{"compound": "aqueous [Pb(C2H4NO2)2]", "system": "distorted seesaw, singlet, ligand bound by 2 amine N and 2 carboxyl O; ligand, in any protonation state: glycinate", "method": "B3LYP-D4/C-PCM with no outer waters", "N-H bond length of the most positive H [Å]": 1.022, "zero-point energy [kJ/mol]": 364.4, "coordination number of Pb": 4}